{"formula": "Sr2Ni4Sn3Ge", "sg": "P-4m2", "xc": "r²SCAN", "imaginary part of the interband dielectric function at 3 eV": 7.1, "imaginary part of the interband dielectric function at 5 eV": 6.0}
{"formula": "LaRh2Zn2B", "sg": "P4/mmm", "xc": "r²SCAN", "imaginary part of the interband dielectric function at 0.5 eV": 48, "imaginary part of the interband dielectric function at 0.75 eV": 34, "imaginary part of the interband dielectric function at 1 eV": 36, "imaginary part of the interband dielectric function at 1.25 eV": 29, "imaginary part of the interband dielectric function at 1.5 eV": 19, "imaginary part of the interband dielectric function at 2 eV": 17}
{"formula": "ZrMoSi", "sg": "I4/mmm", "xc": "r²SCAN", "imaginary part of the interband dielectric function at 0.5 eV": 50, "imaginary part of the interband dielectric function at 0.75 eV": 42, "imaginary part of the interband dielectric function at 1 eV": 36, "imaginary part of the interband dielectric function at 1.25 eV": 34, "imaginary part of the interband dielectric function at 1.5 eV": 32, "imaginary part of the interband dielectric function at 2 eV": 25}
{"formula": "HfNi5Sb", "sg": "P4/mmm", "xc": "r²SCAN", "imaginary part of the interband dielectric function at 0.5 eV": 40, "imaginary part of the interband dielectric function at 0.75 eV": 64, "imaginary part of the interband dielectric function at 1 eV": 42, "imaginary part of the interband dielectric function at 1.25 eV": 34, "imaginary part of the interband dielectric function at 1.5 eV": 40, "imaginary part of the interband dielectric function at 2 eV": 37}
{"formula": "KTlAsSe3", "sg": "Pmmn", "xc": "r2SCAN+rVV10", "imaginary part of the interband dielectric function at 0.5 eV": 0.41, "imaginary part of the interband dielectric function at 0.75 eV": 1.7, "imaginary part of the interband dielectric function at 1 eV": 1.4, "imaginary part of the interband dielectric function at 1.25 eV": 1.3, "imaginary part of the interband dielectric function at 1.5 eV": 1.3, "imaginary part of the interband dielectric function at 2 eV": 2.2}
{"formula": "VAgAl", "sg": "P4/nmm", "xc": "r²SCAN", "imaginary part of the interband dielectric function at 0.5 eV": 19, "imaginary part of the interband dielectric function at 0.75 eV": 17, "imaginary part of the interband dielectric function at 1 eV": 26, "imaginary part of the interband dielectric function at 1.25 eV": 31, "imaginary part of the interband dielectric function at 1.5 eV": 23, "imaginary part of the interband dielectric function at 2 eV": 23}
{"formula": "Ba2Zn6Sn3", "sg": "P-62m", "xc": "r²SCAN", "imaginary part of the interband dielectric function at 0.5 eV": 6.8, "imaginary part of the interband dielectric function at 0.75 eV": 11, "imaginary part of the interband dielectric function at 1 eV": 24, "imaginary part of the interband dielectric function at 1.25 eV": 25, "imaginary part of the interband dielectric function at 1.5 eV": 25, "imaginary part of the interband dielectric function at 2 eV": 28}
{"formula": "Pd4CuSn", "sg": "C2/m", "xc": "r²SCAN", "imaginary part of the interband dielectric function at 3 eV": 9.0, "imaginary part of the interband dielectric function at 5 eV": 5.3}